Computed values

Q: What does r2SCAN+rVV10 give for monoclinic AgBa8N2 (C2/m, no. 12)?
A: The elastic constant (C46) is 0.7 GPa.

Q: What does DFT-r2SCAN give for orthorhombic CuSr2Si3 (Fmmm, no. 69)?
A: The elastic constant (C11) is 173 GPa, the elastic constant (C12) is 23.8 GPa, the elastic constant (C13) is 32.4 GPa, the elastic constant (C22) is 111 GPa, the elastic constant (C23) is 22.2 GPa and the elastic constant (C33) is 175 GPa.

Task: estimate the DFT-r2SCAN result for orthorhombic IrScB4 (Pbam, no. 55).
Answer: elastic constant (C11) 485 GPa, elastic constant (C12) 147 GPa, elastic constant (C13) 128 GPa, elastic constant (C22) 482 GPa, elastic constant (C23) 131 GPa and elastic constant (C33) 459 GPa

Task: estimate the DFT-r2SCAN result for orthorhombic Zn10ZrMg (Pmmm, no. 47).
Answer: elastic constant (C11) 206 GPa, elastic constant (C12) 55.3 GPa, elastic constant (C13) 48.3 GPa, elastic constant (C22) 163 GPa, elastic constant (C23) 60.3 GPa and elastic constant (C33) 160 GPa

Q: What does DFT-r2SCAN give for triclinic Ga2NiSe4 (P1, no. 1)?
A: The elastic constant (C24) is -5.3 GPa, the elastic constant (C25) is 0.7 GPa, the elastic constant (C26) is 1.7 GPa, the elastic constant (C34) is 6.6 GPa, the elastic constant (C35) is -0.3 GPa and the elastic constant (C36) is -0.7 GPa.

Task: estimate the r2SCAN+U+rVV10 result for monoclinic (NH3OH)2TiF6·2H2O (P2_1/c, no. 14).
Answer: elastic constant (C44) 11.0 GPa, elastic constant (C55) 8.3 GPa, elastic constant (C66) 13.1 GPa, elastic constant (C15) -7.2 GPa, elastic constant (C25) -2.7 GPa and elastic constant (C35) -6.3 GPa

Q: What does DFT-r2SCAN give for monoclinic ZnNa2B6O11 (C2/c, no. 15)?
A: The elastic constant (C44) is 9.0 GPa, the elastic constant (C55) is 10.3 GPa, the elastic constant (C66) is 26.9 GPa, the elastic constant (C15) is 0.6 GPa, the elastic constant (C25) is -6.9 GPa and the elastic constant (C35) is -14.1 GPa.

Q: What does DFT-r2SCAN give for monoclinic V2ZrSrO8 (C2/m, no. 12)?
A: The elastic constant (C11) is 69.5 GPa, the elastic constant (C12) is 42.0 GPa, the elastic constant (C13) is 28.3 GPa, the elastic constant (C22) is 162 GPa, the elastic constant (C23) is 56.0 GPa and the elastic constant (C33) is 109 GPa.

Q: What does r2SCAN+U give for Pb3Fe2(PO4)4 (P21/c)?
A: The elastic constant (C44) is 32.0 GPa, the elastic constant (C55) is 33.4 GPa, the elastic constant (C66) is 66.7 GPa, the elastic constant (C15) is 8.9 GPa, the elastic constant (C25) is -3.7 GPa and the elastic constant (C35) is 5.4 GPa.

Q: What does DFT-r2SCAN give for orthorhombic Ni10ZrLa (Pmmm, no. 47)?
A: The elastic constant (C44) is 64.5 GPa, the elastic constant (C55) is 68.8 GPa and the elastic constant (C66) is 74.3 GPa.

Q: What does r2SCAN+U give for orthorhombic V2CaO4 (Fddd, no. 70)?
A: The elastic constant (C11) is 116 GPa, the elastic constant (C12) is 145 GPa, the elastic constant (C13) is 134 GPa, the elastic constant (C22) is 202 GPa, the elastic constant (C23) is 152 GPa and the elastic constant (C33) is 236 GPa.

Task: estimate the DFT-r2SCAN result for tetragonal Zn7CuSr2 (P-4m2, no. 115).
Answer: elastic constant (C11) 96.7 GPa, elastic constant (C12) 24.7 GPa, elastic constant (C13) 50.4 GPa, elastic constant (C33) 71.6 GPa, elastic constant (C44) 21.2 GPa and elastic constant (C66) 13.0 GPa

Task: estimate the DFT-r2SCAN result for hexagonal BeO (P6_3/m, no. 176).
Answer: elastic constant (C11) 302 GPa, elastic constant (C12) 112 GPa, elastic constant (C13) 106 GPa, elastic constant (C33) 384 GPa and elastic constant (C44) 109 GPa

Q: What does DFT-r2SCAN give for K4P4O12·2H2O (P-1)?
A: The elastic constant (C24) is 0.8 GPa, the elastic constant (C25) is 2.2 GPa, the elastic constant (C26) is -0.8 GPa, the elastic constant (C34) is -1.2 GPa, the elastic constant (C35) is 1.6 GPa and the elastic constant (C36) is 1.4 GPa.

Q: What does DFT-r2SCAN give for HfNiRh2 (P4/mmm)?
A: The elastic constant (C11) is 307 GPa, the elastic constant (C12) is 143 GPa, the elastic constant (C13) is 181 GPa, the elastic constant (C33) is 314 GPa, the elastic constant (C44) is 132 GPa and the elastic constant (C66) is 138 GPa.

Q: What does DFT-r2SCAN give for Y3Fe (Cmcm)?
A: The elastic constant (C11) is 86.1 GPa, the elastic constant (C12) is 33.3 GPa, the elastic constant (C13) is 26.0 GPa, the elastic constant (C22) is 66.4 GPa, the elastic constant (C23) is 28.3 GPa and the elastic constant (C33) is 86.7 GPa.

Task: estimate the r2SCAN+U result for monoclinic TiNaP2O7 (P2_1/c, no. 14).
Answer: elastic constant (C46) -17.3 GPa

Q: What does DFT-r2SCAN give for monoclinic V2FeSe4 (Cm, no. 8)?
A: The elastic constant (C11) is 123 GPa, the elastic constant (C12) is 40.5 GPa, the elastic constant (C13) is 36.8 GPa, the elastic constant (C22) is 126 GPa, the elastic constant (C23) is 39.2 GPa and the elastic constant (C33) is 140 GPa.

Q: What does DFT-r2SCAN give for triclinic RbSbBrF3 (P-1, no. 2)?
A: The elastic constant (C44) is 7.9 GPa, the elastic constant (C55) is 10.2 GPa, the elastic constant (C66) is 10.8 GPa, the elastic constant (C14) is 0.2 GPa, the elastic constant (C15) is -4.8 GPa and the elastic constant (C16) is -0.8 GPa.

Q: What does r2SCAN+U give for triclinic VAl2MgO6 (P1, no. 1)?
A: The elastic constant (C45) is -2.5 GPa, the elastic constant (C46) is -0.7 GPa and the elastic constant (C56) is -17.3 GPa.

Task: estimate the DFT-r2SCAN result for monoclinic BiCa2Rb3O6 (C2/m, no. 12).
Answer: elastic constant (C46) 5.3 GPa

Q: What does DFT-r2SCAN give for monoclinic Ti6PdS12 (C2/m, no. 12)?
A: The elastic constant (C44) is 52.8 GPa, the elastic constant (C55) is 34.1 GPa, the elastic constant (C66) is 21.0 GPa, the elastic constant (C15) is -6.5 GPa, the elastic constant (C25) is -3.4 GPa and the elastic constant (C35) is -33.0 GPa.

Q: What does DFT-r2SCAN give for monoclinic Y6P3TeS2 (C2/m, no. 12)?
A: The elastic constant (C44) is 84.8 GPa, the elastic constant (C55) is 48.9 GPa, the elastic constant (C66) is 43.4 GPa, the elastic constant (C15) is 21.3 GPa, the elastic constant (C25) is -9.3 GPa and the elastic constant (C35) is -7.1 GPa.

Task: estimate the DFT-r2SCAN result for sinhalite (AlMgBO4).
Answer: elastic constant (C11) 271 GPa, elastic constant (C12) 100 GPa, elastic constant (C13) 83.0 GPa, elastic constant (C22) 364 GPa, elastic constant (C23) 93.8 GPa and elastic constant (C33) 460 GPa